Calculated properties

copper technetium fluoride (CuTcF7) (C2/c, no. 15) by DFT (r2SCAN) -> separation of the two highest valence bands in the VBM spin channel 0.10 eV
Br1 Er1 I2 (C2/m, no. 12) by r2SCAN+rVV10 shifted to the HSE06 gap -> n(0) 2.01, electronic dielectric constant 4.03, index of refraction n for 589 nm light 2.08, birefringence in the long-wavelength limit 0.070, 589 nm birefringence 0.087, Abbe number 19
Nb2W8Mo (C2/m) by DFT (r2SCAN) -> C46 0.7 GPa
lithium gallium iodide (LiGaI3) (P21/m, no. 11) by r2SCAN+rVV10 -> electron effective mass mn* (density of states) 2.0 m₀, effective density of states at the conduction band edge at 300 K 7e+19 cm^-3, energy distance from the lowest conduction band to the next 0.23 eV, hole effective mass mh* 2.7 m₀, valence band DOS mass 5.8 m₀, valence band effective density of states Nv at 300 K 3.5e+20 cm^-3
La-Ir-Sn compound La6Ir3Sn (P21/m, no. 11) by DFT (r2SCAN) -> Drude plasma energy ħΩ_p 1.64 eV, rms band velocity at the Fermi level 2.10 ×10⁵ m/s, ρ·λ 42.1 ×10⁻¹⁶ Ω m², minimum plasma frequency 1.37 eV, largest principal value of ωp 1.79 eV, ρ × λ (best axis) 36.5 ×10⁻¹⁶ Ω m²
C8H20N10Ni (P21/c, no. 14) by r2SCAN+rVV10 -> distance to the convex hull 80 meV atom⁻¹, energy of cohesion 4.32 eV per atom, mass density 1.69 g/cc
Ti2TaZn (P4/mmm) by DFT (r2SCAN) -> V/N 17 A^3/atom
Br12 Mg7 S1 (R-3, no. 148) by r2SCAN with spin–orbit coupling -> SOC-induced valence-band spin splitting 0.00 meV, k-linear spin-splitting coefficient of the valence band 0.00 eV Å, spin splitting ΔCB 0.00 meV, conduction-band spin-splitting coefficient α 0.00 eV Å